Within PBEsol on HSE06 bands + SOC, Ge5Si (space group P3m1) is found to have a directionally averaged electron mobility at 300 K of 1212 cm²/(V s), an electron mobility (⊥ c, 300 K) of 1229 cm²/(V s), an electron mobility (∥ c, 300 K) of 1179 cm²/(V s), a μn (∥ stress, 300 K) of 1179 cm²/(V s) and an average μe perpendicular to the stress direction at T = 300 K of 1229 cm²/(V s).

Within PBEsol on HSE06 bands + SOC, B4P2AsSb (space group Amm2, No. 38) (pressurized to 10 GPa) (remark: doubtful) is found to have a directionally averaged electron mobility at 300 K of 800.6 cm²/(V s) and an isotropically averaged hole mobility (T = 300 K) of 2485 cm²/(V s).

Within PBEsol on HSE06 bands + SOC, Sc2InGaN4 (space group P3m1) is found to have a directionally averaged electron mobility at 300 K of 436.0 cm²/(V s), an electron mobility (⊥ c, 300 K) of 535.9 cm²/(V s), an electron mobility (∥ c, 300 K) of 236.1 cm²/(V s), a μn (∥ stress, 300 K) of 236.1 cm²/(V s), an average μe perpendicular to the stress direction at T = 300 K of 535.9 cm²/(V s) and an isotropically averaged hole mobility (T = 300 K) of 20.41 cm²/(V s).

wurtzite BeO (space group P6_3mc, No. 186) (+2.4% [1-100] uniaxial strain) was studied in PBEsol on HSE06 bands + SOC, where its directionally averaged electron mobility at 300 K equals 454.8 cm²/(V s), its μn (∥ stress, 300 K) equals 467.8 cm²/(V s) and its average μe perpendicular to the stress direction at T = 300 K equals 448.4 cm²/(V s).